Simulation summary

| compound | symmetry | functional | remark | result |
|---|---|---|---|---|
| film of Pnma MoO3(100) on Pbca PdSe2(001) | - | r2SCAN+rVV10 | - | work of separation 0.343 J/m²; shortest distance across 2.92 Å; interface dipole 2.40 eV |
| Pm-3m TmMg(110) on P21/m MoTe2(001) | - | r2SCAN+rVV10 | - | work of separation 1.39 J/m²; shortest distance across 2.80 Å; contact potential -0.863 eV |
| film of P6_3/mcm Zr5Si3(0001) on P6/mmm YSi2(11-20) | - | r2SCAN+rVV10 | - | work of separation 2.88 J/m²; shortest distance across 2.44 Å; contact potential -0.885 eV |
| Y5Al2Bi2 | Cmce | PBEsol | - | formation energy -0.67 eV per atom |
| film of Pm-3m ZrIr3(111) on Fm-3m Au(111) | - | r2SCAN+rVV10 | - | work of separation 3.57 J/m²; shortest distance across 2.81 Å; contact potential -0.507 eV |
| Co(0001) bonded to Pb-terminated PbTiO3(100) (tetragonal perovskite type) | - | r2SCAN+rVV10 | this method failed a lab check: a work of adhesion's change between two substrates | work of separation 1.04 J/m²; work of adhesion (at most twice the metal's surface energy) 1.04 J/m²; contact angle 126 degrees |
| film of Pnma LaRhO3(001) on P-4m2 InGaP2(100) [zincblende (110)] | - | r2SCAN+rVV10 | - | work of separation 2.03 J/m²; shortest distance across 1.90 Å; interface dipole -0.725 eV |
| film of Im-3m Ta(110) on Pm-3m ZrRh3(100), lattice match 2 | - | r2SCAN+rVV10 | - | work of separation 6.22 J/m²; shortest distance across 2.52 Å; contact potential 0.134 eV |
| Fm-3m K2O(110) on Fddd InOF(011) | - | r2SCAN+rVV10 with HSE06 band edges | - | valence offset (film less substrate) 2.67 eV; conduction offset (film less substrate) 2.74 eV |
| Pm-3n V3Sn(110) on F-43m BN(110) | - | r2SCAN+rVV10 with HSE06 band edges | this method failed a lab check: a barrier's change between two metals on one substrate | electron barrier 3.08 eV; hole barrier 2.71 eV |
| film of Fm-3m NaI(100) on Pnma BaI2(001) | - | r2SCAN+rVV10 | - | work of separation 0.293 J/m²; shortest distance across 3.14 Å; interface dipole -0.0563 eV |
| film of Pm-3m CsPbCl3(100) on P6_3/mmc WSe2(0001) | - | r2SCAN+rVV10 | - | work of separation 0.291 J/m²; shortest distance across 3.47 Å; interface dipole 0.136 eV |